Calculated properties

Compound & Space group & System & Method & Remark & Frequency of the lowest Γ-point optical mode (negative values denote imaginary frequencies) [1/cm] \\
\hline
TiPbO2Te & P4mm & - & SevenNet-l3i5 (machine-learned potential) & - & 52.98 \\
Sn2NaTlI6 & P4/mmm & - & PET-MAD-S 1.6 (machine-learned potential) & - & -87.28 \\
Al3In & I4/mmm & +2% biaxial strain in the (001) plane & r2SCAN & doubtful: the k-mesh, or the interpolation on it, may be too coarse & 137.1 \\
Au2PbSe4 & I4_1/a & - & MACE-MPA-0 (machine-learned potential) & - & 36.75 \\